Simulation summary

r²SCAN predicts that Mn2Pd9Sb (P4/mmm, tetragonal) has an elastic stiffness constant C11 of 205 GPa, an elastic stiffness constant C12 of 139 GPa, an elastic stiffness constant C13 of 143 GPa, an elastic stiffness constant C33 of 198 GPa, an elastic stiffness constant C44 of 76.4 GPa and an elastic stiffness constant C66 of 71.0 GPa. r²SCAN gives Ta4Mo3 (C2/m, monoclinic) an interband ε2 at 3 eV of 21 and an interband ε2 at 5 eV of 19. r2SCAN+rVV10 shifted to the HSE06 gap gives PSeCl (C2/m, monoclinic) a principal refractive index at 589 nm (23° from a) of 2.14, a principal refractive index at 589 nm (axis inclined 31° to c) of 2.43 and a nb(589 nm) of 2.71. r2SCAN+rVV10 gives Ag2TeSe2 (C2/m) an average Bader volume of Ag of 19.2 Å^3, an average Bader volume of Te of 32.2 Å^3 and an average Bader volume of Se of 24.7 Å^3. r²SCAN predicts that ScPt2Ge (Cmcm, orthorhombic) has a maximum ρλ over the transport axes of 53.4 ×10⁻¹⁶ Ω m². r²SCAN gives Bi2GeO5 (C2/c, monoclinic) a rate of change of the band gap with pressure of 56.1 meV/GPa, a calculated volumetric deformation potential of the energy gap of -2.75 eV and a B of 49.0 GPa. r²SCAN predicts that La2Rh3ZnP4 (P-4m2, tetragonal) has a lanthanum electric field gradient (Vzz) of 1.98 ×10²¹ V/m², an EFG asymmetry parameter η at the La site of 0.85, a La NQCC (absolute value) of 9.88 MHz, a La NQR frequency ν_NQR (highest line) of 1.95 MHz, a zinc electric field gradient (Vzz) of -0.72 ×10²¹ V/m² and an EFG asymmetry parameter η at the Zn site of 0.00. r²SCAN gives Cs2NaHgF6 (Fm-3m, cubic) an atomic volume of 18 Å³/atom. r2SCAN+rVV10 gives Tl(NO3)3·3H2O (R-3, rhombohedral) an E(VB) − E(VB−1) of 0.00 eV. r²SCAN predicts that Y3CS2 (Immm, orthorhombic) has a closest Y–C contact distance of 2.50 angstrom and a closest Y–S contact distance of 2.73 angstrom. r2SCAN+U+rVV10 gives Ag3MoCl7 (Cm, monoclinic) a mean Bader effective charge QB of Ag of 0.64 e, a mean Bader effective charge QB of Mo of 1.93 e and a mean Bader effective charge QB of Cl of -0.55 e. r2SCAN+rVV10 gives C8H4O4Zn (P21/c, monoclinic) a rate of change of the band gap with pressure of -75.4 meV/GPa, a calculated volumetric deformation potential of the energy gap of 1.25 eV, a calculated direct band gap deformation potential ∂Eg,dir/∂ln V of 1.03 eV and a B of 16.5 GPa. r2SCAN+rVV10 predicts that Ga2PbAt6 (R3) has an electron occupation of the 6p subshell per lead atom of 1.7, a mean energy of the filled lead 6p states measured from the valence band edge of -2.71 eV, an electron occupation of the 6p subshell per astatine atom of 5.1 and a mean energy of the filled astatine 6p states measured from the valence band edge of -1.83 eV. r²SCAN predicts that Sr2Pt3Al4Si (P-4m2, tetragonal) has an optical absorption per unit volume of a small spherical particle in water between 400 and 700 nm of 26 μm²/μm³ and an optical absorption per unit volume of a small spherical particle in water between 700 and 1350 nm of 4.8 μm²/μm³. HSE gives NpCl4F (I4/m, tetragonal) a calculated minimum direct band gap of 2.77 eV. r2SCAN+rVV10 predicts that BaIr2F12 (P-1) has an elastic stiffness constant C45 of 3.1 GPa, an elastic stiffness constant C46 of -0.6 GPa and an elastic stiffness constant C56 of -1.2 GPa.